{"formula": "barium palladium telluride BaPdTe", "sg": "#216", "xc": "r2SCAN meta-GGA", "remark": "without LO-TO splitting", "top optical phonon [cm⁻¹]": 118}
{"formula": "CrNi5", "sg": "Cmmm", "xc": "r²SCAN+rVV10", "energy of formation [eV per atom]": 0.0}
{"formula": "BSe", "sg": "P-3m1", "case": "on the lattice of BS", "xc": "mTASK", "calculated band gap [eV]": 2.9}
{"formula": "Zr2Pd2Ag2InAl", "sg": "P-4m2", "xc": "HSE12s+SOC", "calculated band gap [eV]": 0.0}